Compound	Symmetry	System	Method	Remark	Result
monoclinic Al₂Cu₂Pt	No. 8	-	DFT (PBEsol)	-	K_0 164 GPa
TaGa2Al	I-4m2	-	hybrid DFT (HSE06)	-	K_0 145 GPa
trigonal CdCl₆RhTl	No. 149	-	DFT (r2SCAN)	-	E_form -1.11 eV atom⁻¹
trigonal O₉Sr₃Ti₂Zr	No. 164	-2.4% isotropic strain within the (0001) plane	DFT (r2SCAN)	without LO-TO splitting	top zone-centre optical mode 893 cm^-1